Simulation summary

When FeSiTi [Pnma] is calculated with r²SCAN, the density of states at the Fermi energy is 0.254 per eV per atom. When AgCs<sub>3</sub>O [P6<sub>3</sub>/mmc] is calculated with HSE, the calculated band gap is 2.20 eV. When As<sub>4</sub>Be<sub>2</sub>SiSn [I-4] is calculated with derived from G0W0@HSE06, the G₀W₀ quasiparticle gap opening relative to HSE06 is 0.35 eV. We ran GGA-PBEsol on AcCoNi<sub>2</sub> [R-3m] and found that its volume is 17.7 Å³ per atom. When P3N5 (γ, Imm2) is measured, the density is 3.65 g/cm³. When alpha-phosphorus(V) nitride [C2/c] (no spin) is calculated with r2SCAN+rVV10, the calculated density is 2.76 g/cc and the atomisation energy per atom is 4.79 eV/atom. When CrRu<sub>2</sub>V [Fm-3m] is calculated with r²SCAN, the B<sub>0</sub> is 240 GPa. When a (011) slab of GaMn [Pmma] is calculated with r²SCAN, the surface formation energy is 1.20 J m-2. When a (01-13) slab of dithallium sulfide [P-3m1] is calculated with r2SCAN+rVV10, the surface formation energy is 0.24 J m-2. We ran r2SCAN+rVV10 on P<sub>3</sub>Sc<sub>2</sub>Y<sub>2</sub>Zr [Ama2] and found that its calculated density is 4.79 g/cc, its signed distance to the hull of all other phases (positive above) is 88 meV/atom, its atomisation energy per atom is 5.53 eV/atom and its density of states at the Fermi energy is 0.49 per eV per atom. We ran r2SCAN+rVV10 on IrO<sub>7</sub>V<sub>2</sub> [Pa-3] and found that its volume is 15.6 Å³ per atom. When Sc3VFe5 [C2/c] is calculated with r²SCAN, the magnetic moment is 0.67 μ_B/atom. When O<sub>10</sub>Tc<sub>2</sub>Ti<sub>3</sub> [I4<sub>1</sub>md] is calculated with r2SCAN+U, the volume is 10.7 Å³ per atom. When CuSi<sub>2</sub> [P-3m1] is calculated with r²SCAN, the ΔE<sub>f</sub> is 0.05 eV/atom. We ran r²SCAN on MgHfZn2 [Cmcm] and found that its volume is 17.9 Å³ per atom. When CdHf<sub>2</sub>O<sub>5</sub> [Cc] is calculated with r²SCAN, the shear modulus μ is 57 GPa and the Young's modulus E is 155 GPa. When Cu<sub>4</sub>O<sub>8</sub>Ti<sub>3</sub> [P2/c] is calculated with r²SCAN, the calculated density is 4.85 g/cc, the signed distance to the hull of all other phases (positive above) is 36 meV/atom and the atomisation energy per atom is 5.66 eV/atom.